Calculated properties

HSE06 run on m-HfO2, La–Y complex (La(Hf)–Y(Hf)), charge -1, spin 1/2, about C1 symmetry, nucleus: Hf with 7 O at 2.01 to 2.33 Å, 2.06 Å from the atom with the most spin (remark: this charge is never the stable one; the isotropic part lacks core polarization) finished: principal component of A(¹⁷⁷Hf) with the smallest absolute value = -23.3 MHz, hafnium-177 hyperfine interaction tensor eigenvalue with the middle absolute value = -25.2 MHz, hafnium-177 hyperfine interaction tensor eigenvalue farthest from zero = -27.5 MHz